| Compound | Space group | Case | Method | Remark | Result |
|---|---|---|---|---|---|
| Cu$_3$Ni | Pm-3m | - | r2SCAN | - | density ρ 9.274 g/cm^3; average distance from each atom to its closest neighbor 2.508 Å; a-axis length 3.547 Å; mean distance between the nickel site and the 12 closest atoms 2.508 Å |
| TaSnSe2 | P-6m2 | - | PBEsol | - | volume per atom 23 Å³/atom |
| B$_2$AsN | P-4m2 | - | HSE06 | - | calculated direct gap E$_g$,dir 0.653 eV |
| Al$_2$TeS | C2/m | - | r2SCAN+D3(BJ)-ATM | - | ΔE$_f$ -0.7 eV/atom |
| AcBr2I | Cmcm | +2% uniaxial strain along [010] | HSE06 | - | calculated direct gap E$_g$,dir 3.952 eV |
| Rb$_3$YCl$_6$ | R-3 | with the lattice vectors of Rb$_3$YBr$_6$ | PBEsol | - | static dielectric constant ε$_0$ 8 |
| BaInGa$_3$ | I-4m2 | under biaxial strain of +3% in the (001) plane, other dimensions fixed | PET-MAD-S 1.6 (machine-learned potential) | without LO-TO splitting | top zone-centre optical mode 187 cm⁻¹ |
| BaSrBi10 | C2/m | +2.25% shear strain between [010] and [100] | HSE06 | - | density of states within about 0.4 eV of the Fermi energy 0.441 states/eV per atom; E$_{strain}$ 0.597 meV atom⁻¹; shearing stress 0.251 GPa |
| Pb$_3$GeO$_8$ | R-3 | with the lattice vectors of Sn$_3$GeO$_8$ | r2SCAN | - | average distance from each atom to its closest neighbor 1.937 Å; mean distance between the lead site and the 6 closest atoms 2.110 Å |
| Na$_2$CuAs | Cmcm | +2% axial strain along [001] at fixed cross-section | HSE06 | - | calculated energy band gap 1.3 eV |
| Sc2HfIn3 | P4/mmm | - | PET-OMAD-S (machine-learned potential) | - | c$_{44}$ 60.44 GPa; ν (Hill average) 0.273; polycrystalline longitudinal sound velocity 4.114 km/s; speed of sound (shear waves, polycrystal) 2.300 km/s; θ$_D$^el 275.1 K |
| Y$_2$CuAgSn | Amm2 | at 6 gigapascals | HSE06 | without LO-TO splitting | top zone-centre optical mode 204 cm⁻¹ |